Computed values

HSE06 ΔSCF on r²SCAN geometries predicts that Al at the Zn position in InGaZnO4 (P2/m) (Ga and Zn ordered in rows, charge +1, atom: O with 1 Al at 1.83 Å and 2 Ga at 1.96 to 1.97 Å, 1.8 Å from the defect) (remark: such values missed their lab check) has an O 1s core-level shift relative to the same site in the perfect crystal of 0.79 eV and an O 1s BE shift referenced to the mean over O sites in the pristine host of 1.06 eV.